orthorhombic Cu2SiSe3 (Cmc21)
functional: DFT (PBEsol)
bulk elastic modulus: 75 GPa

cubic SrInF6 (Fm-3m)
functional: DFT (PBEsol)
bulk elastic modulus: 41 GPa

monoclinic Cs3LaY2S6 (Cm)
functional: DFT (PBEsol)
bulk elastic modulus: 42 GPa

Li3WO3F3 (R3)
functional: Hartree-Fock
bulk elastic modulus: 64 GPa

cubic BaSrAgBi (F-43m)
functional: DFT (PBEsol)
bulk elastic modulus: 33 GPa

orthorhombic TiMoSi2 (Pmm2)
functional: PET-OMAD-S (machine-learned potential)
bulk elastic modulus: 172 GPa

K2Mg3SiP4 (C222)
functional: PET-OMat-S (machine-learned potential)
bulk elastic modulus: 26 GPa

AgAlTe2 (P3m1)
functional: MACE-MPA-0+D3(BJ) (machine-learned potential)
bulk elastic modulus: 56 GPa

Tl2BaCd2O4 (C2/m)
functional: MACE-MPA-0+D3(BJ) (machine-learned potential)
bulk elastic modulus: 31 GPa

cubic Co7Ga (Fm-3m)
functional: DFT (PBEsol)
bulk elastic modulus: 222 GPa

monoclinic Ba4Tl3InBiAs3 (Cm)
functional: MACE-MPA-0+D3(BJ) (machine-learned potential)
bulk elastic modulus: 33 GPa

orthorhombic Al4NP3 (Amm2)
functional: PET-OMat-S+D3(BJ) (machine-learned potential)
bulk elastic modulus: 97 GPa